Computed values

transition-state theory on r²SCAN+rVV10 gives the reaction Si-O + HBr → Si-Br + H-O of one molecule with one Si-O bond in amorphous carbon-doped silicon oxide (SiCOH) with a methyl/Si molar ratio of unity (represented by Si22C22O33H66) (at one 1.64 Å bond picked for a low transition state, with the attacked Si bonded to O at 1.61, O at 1.64, O at 1.64 and C at 1.84 Å, and the leaving O to 2 Si at an angle of 127° to the bond) (remark: not checked against measurements; the glass is a bond-switching model; rough, as the saddle's unstable mode wasn't resolved; no tunnelling or back reaction) a log10 of the frequency factor in s⁻¹ at 25 °C, zero-point term included of 10.5, a log₁₀ of the elementary-step rate constant in s⁻¹ once the molecule has reached the bond, at 400 °C of 1.1, a log10 of the rate in s⁻¹, normalized per bond, at the equilibrium gas loading for 1 bar and 400 °C of -2.7, a log10 of the frequency factor in s⁻¹ at 400 °C, zero-point term included of 11.3, a log₁₀ of the elementary-step rate constant in s⁻¹ once the molecule has reached the bond, at 900 °C of 5.7 and a log10 of the rate in s⁻¹, normalized per bond, at the equilibrium gas loading for 1 bar and 900 °C of 0.7.